First-principles data

Task: estimate the r2SCAN+rVV10 result for Bi3AsTe6 [R3m].
Answer: average self-force constant of Bi 77 N/m, average self-force constant of As 45 N/m and average self-force constant of Te 69 N/m